DFT results

monoclinic Ni2Cu3 in C2/m, No. 12 (under biaxial strain of +2.4% in the (001) plane) was studied in PET-OMat-S (machine-learned potential), where its volume equals 12 Å³/atom.
rhombohedral Li2SbNbO6 in R-3, No. 148 (-0.75% axial strain in the [0001] direction) was studied in PBEsol, where its lowest optical phonon at the zone centre (negative if imaginary) equals 119.8 cm⁻¹.
hexagonal ordered Sn0.5Ge0.5 in P63mc, No. 186 (under biaxial strain of -1.2% in the (11-20) plane) was studied in B3PW91, where its calculated band gap equals 0.4 eV.
Within PBEsol, trigonal Hf4Al2CO in P-3m1, No. 164 is found to have a volume of 16 Å³/atom.